Calculated properties

1. a Si dangling bond (backed by two O and one Si) near the interface of SiO2 on Si(110), 1.4 Å into the amorphous SiO2 from interface 1, total charge 0, reaction: Si-F + H2O → Si-OH + HF: r²SCAN + transition-state theory with a kT/h prefactor (remark: one path at one site in one model; a route with other bond changes is lower; not checked against measurements) log10(k_forward [s⁻¹]), ZPE included, at 125 °C -8.5, log10(k_forward [s⁻¹]), ZPE included, at 400 °C 0.5